Simulation summary

Task: estimate the PET-MAD-S 1.6 (machine-learned potential) result for simple cubic elemental bismuth.
Answer: shear modulus (Hill average) 23.25 GPa, Young's modulus (Hill average) 59.81 GPa, elastic constant C11 119.5 GPa, elastic constant C12 10.27 GPa and elastic constant C44 12.00 GPa
In experiments on Bi (R-3m), the shear modulus is 12 GPa and the Young's modulus is 31.7 GPa (298 K).